First-principles data

the aqueous cleavage of the Si-O bond of SiF3-OSiH3 (a cluster model of SiO2) by two HF, 3 further explicit waters, etchant at 1 mol/L, its parts already together, associative path / ωB97M-V/SMD//B3LYP-D4 (remark: this method missed its lab check) / gas-phase electronic contribution to ΔG‡ at 25 °C: -11.8 kJ/mol / continuum solvation contribution to the Gibbs energy of activation at 25 °C: -12.1 kJ/mol / ZPE part of the Gibbs barrier (25 °C): 1.7 kJ/mol / ΔH‡_thermal (25 °C, excl. ZPE): 0.4 kJ/mol / entropic component of the activation free energy (−TΔS, 25 °C): 50.3 kJ/mol
hydrogen-covered germanium (001) 2×1 surface, reaction BCl3(g) + H* → BCl2* + HCl(g) (exchange with a surface group; the two bonds swap partners) at a surface Ge atom, surface cell area 2.56 nm² / ωB97M-V//r²SCAN+rVV10 (remark: not checked against measurements) / adsorption energy of the reactant before it reacts (negative values mean binding): -0.25 eV / overall reaction energy, from separated reactants to separated products: 0.48 eV / product-complex energy relative to the separated reactants (products adsorbed, not yet desorbed): 0.27 eV / desorption energy of the gaseous product: 0.21 eV
gas-phase reaction Zr(N(CH3)2)4 → Zr(CH3NCH2)(N(CH3)2)2 + HN(CH3)2 / optB88-vdW//PBE0-D3(BJ) (remark: the same calculation in ωB97M-V missed its lab check on main-group barriers; the saddle lies below the separated products) / one-step enthalpy of activation, 298 K: 138.3 kJ/mol
a-InGaZnO4 (cooling rate 270 K/ps), O atom (bonded to 3 In and 1 Zn at 1.87 to 2.23 Å), defect-free quenched configuration #2 / DFT (r2SCAN) (remark: such values missed their lab check; a learned potential made the glass) / ¹⁷O quadrupole coupling constant (C_Q): 2.04 MHz / asymmetry ηQ of the quadrupole coupling tensor: 0.31
amorphous Sc2O3, reaction Sc-O + H2O → Sc-OH + H-O of one molecule with one Sc-O bond, at one 2.31 Å bond picked as typical, with the attacked Sc bonded to 7 O, and the leaving O to 4 Sc at angles of 90°, 100° and 132° to the bond / r²SCAN+rVV10 (remark: a learned potential made the glass; other bonds change too; rough, as the saddle's unstable mode wasn't resolved; a higher saddle may lie on the way) / ΔE_ZPE at the TS (vs. free gas + empty glass): 0.07 eV
dried amorphous SiO2 slab with a free OH coverage of 1.4 per nm² and strained Si exposed at the surface, band of the Si-O stretch of OH bonded to Si (mixed with the motion of the slab's own bonds; one mode per cell) at the reacting site before the step O-H* + HfCl4 → O-HfCl3* + HCl, 1.5 nm² supercell / r²SCAN+rVV10 (remark: not checked against measurements; one small patch, and a learned potential made the glass) / IR intensity per cell with the field normal to the surface: 18 km/mol
O4SnZn2 in P4_122, tetragonal, Cl in an interstitial position (Cl_{i}) / DD-RSH-CAM (remark: a lower state may be missing; the carriers may be the host's own; a charge may not be stable; the host's gap may be too wide; this method missed its lab check) / (3+/1+) thermodynamic transition level above the valence band edge: 0.92 eV / (3+/1+) thermodynamic transition level below the conduction band edge: 3.86 eV
Cl⁻ + LaCl2(OH2)⁺ ion-pair channel of gas-phase LaCl3(OH2) under electron impact / CCSD(T)//ωB97X-D3(BJ) (remark: not checked against measurements) / thermodynamic threshold (T = 0 K): 7.26 eV
amorphous W45B30N25, melt-quenched / DFT (PBEsol) (remark: some light atoms bonded to each other; a learned potential made the glass) / electronic density of states at the Fermi energy: 0.34 states/(eV atom)
the gas-phase dissociation MoCl(NCMe) → MoCl + MeCN, NCMe: acetonitrile / PBE0-D3(BJ)//ωB97X-D3(BJ) (remark: not checked against measurements; a ground state's spin is unsure) / energy required to break the bond at T = 0 K: 1.48 eV
reaction cymene* + O* → cyclo[C(C(CH3)2)CHCHC(CH3)CHCH]* + OH* on Ru(0001), cymene: p-cymene / rev-vdW-DF2 (remark: this method missed its lab check) / reaction barrier referenced to the separately adsorbed reactants: 1.41 eV
2L-SnSe2 (antiparallel, AbC AcB → AbC BaC sliding), 4 GPa out-of-plane compression, bottom-to-top site notation, anions capitalized / DFT-LDA (remark: not checked against measurements) / unit-cell parameter frozen at the single-layer value: 3.771 Å / change in the potential step ΔV = V(vacuum above) − V(vacuum below): -128.5 mV / magnitude of ΔP_2D/2 on switching (out-of-plane dipole per unit area): 0.569 pC/m / sliding energy barrier: 74.69 meV per unit cell / area-normalised energy barrier to interlayer sliding: 6.064 meV/Å² / peak interlayer shear stress τ_max: 1396 MPa
dissociation of adsorbed CH3NC(CH3)NC into adsorbed CH2NC(CH3)NC and H on Rh(111) / RPBE//rev-vdW-DF2 (remark: not checked against measurements) / reaction energy with each species adsorbed separately: -0.02 eV
solid Mo(C15H22)(CO)3 (C15H22 has SMILES Cc1ccc2c(c1)C(C)(C)CCCC2C), molecular crystal, space group P212121, 4 formula units per primitive cell, hypothetical packing copied from the Cr analogue / PBE0-D4//rev-vdW-DF2 (remark: the same calculation in rev-vdW-DF2 missed its lab check on differences between like compounds) / sublimation energy at 0 K without ZPE: 113.1 kJ/mol / heat of sublimation at 298 K (approximated as static energy − 2RT): 108.1 kJ/mol / D4 dispersion contribution to the static sublimation energy: 111.7 kJ/mol
polar orthorhombic Hf0.5Zr0.5O2 (space group 29) with a cation-site Ce fraction of 9.38%, mechanically free, single Zr15Hf14Ce3O64 SQS, monodomain, long axis as 1, polarization as 3, sign of P taken from the fluorite reference / hybrid DFT (HSE06) (remark: not checked against measurements) / elastic stiffness C11: 343 GPa / elastic stiffness C22: 404 GPa / elastic stiffness C33: 398 GPa / elastic stiffness C23: 136 GPa / elastic stiffness C13: 105 GPa / elastic stiffness C12: 136 GPa
conversion of aqueous [Cu(H2PO4)(H2O)5]⁺ and H2PO4⁻ into dissolved [Cu(H2PO4)2(H2O)4] plus H2O, ligand, in any protonation state: phosphate / LC-ωPBE-D3(BJ)/SMD//B3LYP-D4 with no outer waters (remark: the same calculation in ωB97M-V/SMD missed its lab check; the method's mean absolute error on like measurements is 8.8 log units) / log10 of the complex formation constant at 25 °C: 8.6
gas-phase dissociative electron attachment e⁻ + SnHMe3 → SnHMe2 + CH3⁻ / B2GP-PLYP-D3(BJ)//ωB97X-D3(BJ) (remark: not checked against measurements) / thermodynamic threshold (T = 0 K): 2.95 eV
Si2N2O in Cmc21, Ni on Si's site, in its lowest form at each charge / DFT (r2SCAN) (remark: not checked against measurements) / charge-state -1 relaxation volume, Fermi level pinned to the valence band edge: 9.5 Å^3 / Ω_rel for q = -1 with EF at the conduction-band minimum: -1.2 Å^3
Si-I, substitutional Be dopant (Be_{Si}), spin magnetic moments of 0 and 1 μB in charge states 0 and -1, respectively / DD-r²SCAN (remark: the spin is unsure; other motions may carry the capture; depends on the cell's size; such barriers missed their lab check, and real ones can be far lower) / Eb (Marcus), hole capture, q = -1: 0.20 eV
gaseous GaBr3, name: gallium tribromide / binary-encounter-Bethe (BEB) theory on Hartree-Fock orbitals with an ωB97M-V threshold (remark: not checked against measurements) / k_ion (Maxwellian electrons, kBT = 2 eV): 3.1e-16 m³/s / k_ion (Maxwellian electrons, kBT = 3 eV): 2.9e-15 m³/s / k_ion (Maxwellian electrons, kBT = 5 eV): 2e-14 m³/s / k_ion (Maxwellian electrons, kBT = 10 eV): 1e-13 m³/s
WSi2 in I4/mmm, Ti on W's site / r²SCAN + defect scattering theory (remark: not checked against measurements; only the initial slope, as a whole at.% may add far less; may not be converged with the cell's size) / orientationally averaged specific residual resistivity (dilute limit): 54.9 μΩ cm per at.% / a-axis residual resistivity per atomic percent in the dilute limit: 62.7 μΩ cm per at.% / dilute-limit defect resistivity per at.% for current along c: 39.3 μΩ cm per at.%
hydroxylated α-Al2O3(0001), with 15.3 bridging OH per nm², band of the O-H stretch of hydrogen-bonded OH bonded to two Al (the 2nd highest in wavenumber of 4 such; 3 modes per cell) at the reacting site before the step O-H* + O-MoF5* → (O)2MoF4* + HF (earlier: MoF6 binds at O-H and loses F as HF), 1.4 nm² cell / DFT (PBEsol) / avg. bond length (stretching bonds): 0.975 Å
HONO⁻ formation by electron attachment to gas-phase HNO3 with loss of a neutral oxygen atom, parent molecule: nitric acid / PBE0-D3(BJ)//ωB97X-D3(BJ) (remark: not checked against measurements) / thermodynamic threshold (T = 0 K): 2.96 eV
bixbyite In2O3, H in an interstitial position (H_{i}), defect charge of +1 / DFT (PBEsol) / dNN(H–O): 1.01 Å / H–O stretching force constant for the nearest O atom: 31.4 eV/Å² / H–O distance to the 2nd nearest O atom: 1.72 Å / H–O stretching force constant for the 2nd nearest O atom: -2.0 eV/Å² / dNN(H–In): 2.26 Å / H–In stretching force constant for the nearest In atom: 3.0 eV/Å²
PH3 on clean Si0.5Ge0.5(100)-p(2×2) with buckled dimers, not dissociated, surface concentration 0.82E14 cm-2 / r²SCAN+rVV10 (remark: one random arrangement of the alloy) / shortest P(adsorbate)-Si(surface) bond length: 2.29 Å / maximum change in P–H bond length upon adsorption: -0.011 Å
transition state in the aqueous cleavage of the Ga-N bond of [Ga(OH)3-NH2]⁻ (a cluster model of GaN in an alkali) by acid hydrolysis with H3O⁺, 3 further explicit waters, etchant at 1 mol/L, hydrolysis; at this point: Ga-N breaks / B3LYP-D4/C-PCM / d(Ga–N) for the bond to the leaving group: 3.018 Å / magnitude of the imaginary wavenumber: 130 cm-1
Os_1 on monolayer MoS2 / rev-vdW-DF2 (remark: the same calculation in r2SCAN+rVV10 missed its lab check on barriers) / lowest hopping diffusion barrier: 1.427 eV
beta-AgMgSb in P4/nmm, tetragonal, r2SCAN lattice parameters and atomic positions / DFT (r2SCAN) / average carrier speed at the Fermi level: 6.31 ×10⁵ m/s
aniline adsorbed on diamond(100)-(2×1), with one H on each dimer atom, not dissociated, surface concentration 0.99E14 cm-2 / r²SCAN+rVV10 (remark: not checked against measurements) / adsorption energy, negative when adsorption is favourable: -0.50 eV
elementary step CH2CHCHCH2* + * → CH2CHCHCH* + H* on θ-CuAl2(001) with Al termination / rev-vdW-DF2 / TS C···H distance (bond cleavage): 1.87 Å / TS imaginary mode frequency with a frozen slab (absolute value): 532 cm-1 / q_ads(TS), net Bader charge: -2.73 e / ZPE difference between transition state and initial state: -0.18 eV
the gas-phase dissociation SeOF4 → SeF4 + O / CCSD(T)//ωB97X-D3(BJ) (remark: not checked against measurements) / energy required to break the bond at T = 0 K: 1.99 eV
gas-phase reaction HfCpCl3 + cyclo[OSiH2OSiH2OSiH2] → Hf(OSiH2OSiH2OSiH2(cyclo[CHCHCHCHCH]))Cl3, second reactant: a molecular model of a siloxane ring of three Si; surface modeled: silica / transition-state theory with Eckart tunneling on ωB97M-V//ωB97X-D3(BJ) (remark: not checked against measurements) / high-pressure-limit log₁₀(reaction efficiency per collision) at 100 °C: -32.4 / high-pressure-limit log₁₀(reaction efficiency per collision) at 200 °C: -27.0 / high-pressure-limit log₁₀(reaction efficiency per collision) at 300 °C: -23.4 / high-pressure-limit log₁₀(reaction efficiency per collision) at 400 °C: -20.8